{"compound": "Ce2SeH4", "space_group": "R-3m", "method": "HSE06 hybrid DFT", "net magnetic moment [μB/atom]": 0.29}
{"compound": "La2Ni3MnGe4", "space_group": "P-4m2", "method": "HSE06 hybrid DFT", "net magnetic moment [μB/atom]": 0.43}
{"compound": "CoNi3Cu4", "space_group": "P4mm", "method": "revTPSS", "net magnetic moment [μB/atom]": 0.41}
{"compound": "Ca2MnI6", "space_group": "P-31m", "system": "at 0.5 GPa", "method": "DFT-LDA", "net magnetic moment [μB/atom]": 0.56}
{"compound": "Rh2Co3", "space_group": "Fmmm", "system": "pressurized to 5 GPa", "method": "DFT (PBEsol)", "net magnetic moment [μB/atom]": 1.19}
{"compound": "MnPt3Ni12", "space_group": "P4/mmm", "method": "DFT-LDA", "net magnetic moment [μB/atom]": 0.72}
{"compound": "La2ZnIrO6", "space_group": "P21/c", "method": "DFT (PBEsol)", "net magnetic moment [μB/atom]": 0.09}
{"compound": "Ca2CoNi3", "space_group": "C2/m", "system": "uniaxial ε_[010] = +3.6%, ε⊥ = 0", "method": "r2SCAN meta-GGA", "net magnetic moment [μB/atom]": 0.04}
{"compound": "RhPt5Ni4", "space_group": "P4/mmm", "method": "HISS", "net magnetic moment [μB/atom]": 0.81}
{"compound": "Ir2CoPdSi2", "space_group": "P3m1", "system": "under biaxial strain of -2% in the (0001) plane", "method": "HSE06 hybrid DFT", "net magnetic moment [μB/atom]": 0.33}
{"compound": "Cr4Fe", "space_group": "I4/m", "method": "r2SCAN-L", "net magnetic moment [μB/atom]": 0.42}
{"compound": "FeAl", "space_group": "Pnma", "method": "AM05", "net magnetic moment [μB/atom]": 0.91}
{"compound": "CoCu3", "space_group": "Pm-3m", "system": "up-up-down-down antiferromagnetic order", "method": "DFT-LDA", "net magnetic moment [μB/atom]": 0.00}
{"compound": "FeMnPt4Ni4", "space_group": "P4mm", "method": "HSE06 hybrid DFT", "remark": "not the ground state", "net magnetic moment [μB/atom]": 1.33}
{"compound": "Ir2CoAl2", "space_group": "I4/mmm", "method": "TASK", "net magnetic moment [μB/atom]": 0.60}
{"compound": "Cr6FeNi5", "space_group": "Immm", "method": "SCAN+rVV10", "net magnetic moment [μB/atom]": 1.82}
{"compound": "Fe3Si2", "space_group": "R-3m", "system": "under biaxial strain of -1.5% in the (0001) plane", "method": "r2SCAN meta-GGA", "net magnetic moment [μB/atom]": 1.22}
{"compound": "Li2MnGeSe4", "space_group": "I-42m", "system": "spins 120° spiral", "method": "PBEsol+U", "net magnetic moment [μB/atom]": 0.00}
{"compound": "Co2NiAg3", "space_group": "P3m1", "system": "under biaxial strain of +1% in the (0001) plane", "method": "DFT (PBEsol)", "net magnetic moment [μB/atom]": 0.68}
{"compound": "VSe", "space_group": "P6_3/mmc", "system": "under biaxial strain of -2.4% in the (10-10) plane", "method": "HSE06 hybrid DFT", "remark": "not the ground state", "net magnetic moment [μB/atom]": 1.50}
{"compound": "ZrCo5NiGe6", "space_group": "Cmm2", "system": "under biaxial strain of -2% in the (010) plane", "method": "DFT (PBEsol)", "net magnetic moment [μB/atom]": 0.03}
{"compound": "KMoOsO6", "space_group": "P312", "method": "HSE06 hybrid DFT", "net magnetic moment [μB/atom]": 0.33}
{"compound": "Mn5SeTe4", "space_group": "I-4m2", "system": "moments aligned ferromagnetically", "method": "r2SCAN meta-GGA", "net magnetic moment [μB/atom]": 2.50}
{"compound": "Nb8Co4SnSb3", "space_group": "Cm", "system": "in the unit cell of Hf8Co4SnSb3", "method": "r2SCAN meta-GGA", "net magnetic moment [μB/atom]": 0.48}
{"compound": "Pd6NiBi", "space_group": "P4/mmm", "method": "AM05", "net magnetic moment [μB/atom]": 0.15}
{"compound": "GdAu2Mg", "space_group": "Fm-3m", "method": "HSE06 hybrid DFT", "net magnetic moment [μB/atom]": 1.89}
{"compound": "Np2Rh2Sn", "space_group": "P4/mbm", "system": "+1% uniaxial strain along [001]", "method": "TASK", "net magnetic moment [μB/atom]": 1.50}
{"compound": "Fe2BC", "space_group": "P-6m2", "method": "DFT (PBEsol)", "net magnetic moment [μB/atom]": 0.05}
{"compound": "CrGa", "space_group": "Pm-3m", "system": "[111] axis strained uniaxially by -0.8%", "method": "DFT (PBEsol)", "net magnetic moment [μB/atom]": 0.00}
{"compound": "MoRuIrO6", "space_group": "P3m1", "system": "under biaxial strain of -3.6% in the (0001) plane", "method": "HSE06 hybrid DFT", "remark": "doubtful: the cells may be in different spin or electronic states, so their differences needn't come from the stated change", "net magnetic moment [μB/atom]": 0.11}
{"compound": "FeRhPt4", "space_group": "Amm2", "system": "in the unit cell of FeRhNi4", "method": "mBEEF", "net magnetic moment [μB/atom]": 0.69}
{"compound": "VPt2S6", "space_group": "R-3", "system": "moments aligned ferromagnetically", "method": "rVV10", "net magnetic moment [μB/atom]": 0.12}